Calculated properties

PBEsol predicts that a (010)-oriented surface of monoclinic indium gallium phosphide InGa5P6 (Cm) (slab thickness = 11.7 Å) has an ionization potential of 5.34 eV.
PBE predicts that orthorhombic ordered Sn0.5Ge0.5O2 (Pmn21) has a volume of 11.2 Å³/atom.
LDA predicts that the (001) surface of CoAs (Pnma) (8.8 Å film) has a density of states within about 0.2 eV of the Fermi level of 0.570 states/eV per atom and a largest spin moment on one atom of 0.002 μB.
r2SCAN gives a (100)-oriented surface of monoclinic titanium tantalum silicide TiTaSi4 (C2/m) (slab thickness = 6.8 Å) a mean distance to the nearest neighbour of 2.557 Å, a distance between the film's outermost nuclei of 5.225 Å and a shortest distance between two atoms of 2.494 Å.